- monoclinic Ga<sub>2</sub>O<sub>3</sub>, C–Zn defect pair (C<sub>O</sub>–Zn<sub>Ga</sub>), charge 0, spin 1/2, on the Ga site with 4 O at a mean 1.84 Å and the O site with 3 Ga at a mean 1.87 Å, about C1 symmetry, nucleus: Ga with 4 O at 1.81 to 2.00 Å, 2.85 Å from the atom with the most spin: HSE06 (remark: the isotropic part lacks core polarization) ⁶⁹Ga principal hyperfine coupling constant (smallest in magnitude) 19.1 MHz, gallium-69 hyperfine parameter along the principal axis of second-strongest coupling 19.4 MHz, largest-magnitude principal value of the ⁶⁹Ga hyperfine tensor 23.8 MHz
- cubic GaAs, Mn on the Ga site (Mn<sub>Ga</sub>), charge 0, spin 2, about C3v symmetry, nucleus: Ga with 4 As at 2.43 to 2.46 Å, 4.04 Å from the atom with the most spin, mean of 6 alike: HSE06 (remark: the isotropic part lacks core polarization) ⁶⁹Ga principal hyperfine coupling constant (smallest in magnitude) 17.1 MHz, gallium-69 hyperfine parameter along the principal axis of second-strongest coupling 17.4 MHz, largest-magnitude principal value of the ⁶⁹Ga hyperfine tensor 19.5 MHz
- wurtzite GaN (P63mc), Co on Ga's site, charge +1, spin 5/2, about C3v symmetry, nucleus: Ga with 4 N at 1.93 to 1.99 Å, 3.19 Å from the atom with the most spin, mean of 3 alike: HSE06 (remark: the isotropic part lacks core polarization) ⁶⁹Ga principal hyperfine coupling constant (smallest in magnitude) -2.44 MHz, gallium-69 hyperfine parameter along the principal axis of second-strongest coupling -7.09 MHz, largest-magnitude principal value of the ⁶⁹Ga hyperfine tensor -7.71 MHz
- Si-I, Ga–Mn defect pair (Ga<sub>Si</sub>–Mn<sub>i</sub>), charge +1, spin 5/2, about C3v symmetry, nucleus: Ga with 4 Si at 2.33 to 2.49 Å and 1 Mn at 2.47 Å, part of the defect, 2.47 Å from the atom with the most spin: HSE06 (remark: the isotropic part lacks core polarization) ⁶⁹Ga principal hyperfine coupling constant (smallest in magnitude) -13.2 MHz, gallium-69 hyperfine parameter along the principal axis of second-strongest coupling -13.2 MHz, largest-magnitude principal value of the ⁶⁹Ga hyperfine tensor -22.0 MHz
- zinc-blende GaP (F-43m), Ga on P's site, charge +1, spin 3/2, about Td symmetry, nucleus: Ga with 4 P at 2.35 to 2.37 Å, 5.97 Å from the atom with the most spin, mean of 12 alike: HSE06 (remark: the ground state is unsure; the isotropic part lacks core polarization) ⁶⁹Ga principal hyperfine coupling constant (smallest in magnitude) 9.27 MHz, gallium-69 hyperfine parameter along the principal axis of second-strongest coupling 9.50 MHz, largest-magnitude principal value of the ⁶⁹Ga hyperfine tensor 15.4 MHz
- MgO (Fm-3m), Ga on Mg's site next to Ti on Mg's site, charge -1, spin 1, about C2v symmetry, nucleus: Ga with 6 O at 2.18 to 2.43 Å, part of the defect, 2.74 Å from the atom with the most spin: HSE06 (remark: the isotropic part lacks core polarization) ⁶⁹Ga principal hyperfine coupling constant (smallest in magnitude) -349 MHz, gallium-69 hyperfine parameter along the principal axis of second-strongest coupling -354 MHz, largest-magnitude principal value of the ⁶⁹Ga hyperfine tensor -358 MHz
- rutile SnO2 (P42/mnm), Ga on Sn's site next to Ga on Sn's site, charge -1, spin 1/2, about Cs symmetry, nucleus: Ga with 6 O at 1.92 to 2.17 Å, part of the defect, 2.17 Å from the atom with the most spin: HSE06 (remark: the isotropic part lacks core polarization) ⁶⁹Ga principal hyperfine coupling constant (smallest in magnitude) -31.6 MHz, gallium-69 hyperfine parameter along the principal axis of second-strongest coupling -32.0 MHz, largest-magnitude principal value of the ⁶⁹Ga hyperfine tensor -32.5 MHz